First-principles data

1. α-cristobalite SiO2(101) slab with single (Q3) silanols at a coverage of 4.9 nm⁻², C atom (in C7H10HfN; bonded to 3 H and N) of the adsorbed product of the step O-Hf(C5H5)(NMe2)2* → O-Hf(C5H5)(NMeCH2)* + HNMe2 (earlier: HfCp(NMe2)3 binds at O-H and loses NMe2 as HNMe2), coverage 0.61 per nm²: r²SCAN ΔSCF on r²SCAN+rVV10 geometries (remark: its lab check passed, but had no case like this; the product may have lower forms) C 1s core-electron binding energy (CEBE) from the adsorbate-free substrate's vacuum level on a scale anchored to one measured line 290.41 eV
2. Ru(0001), with a quarter layer of O in hcp hollows (2×2), C atom (in C2H6ClSi; bonded to 3 H and Si; one of 2 alike) of reacted SiMe2Cl2 (split into C2H6ClSi (on O and Ru) and Cl (on Ru)), coverage 0.99 per nm²: PBEsol ΔSCF on r²SCAN+rVV10 geometries (remark: its lab check passed, but had no case like this; other products may be lower; the hole is probably overscreened in this small cell) Fermi-referenced C 1s XPS binding energy calibrated to a single measured peak 284.45 eV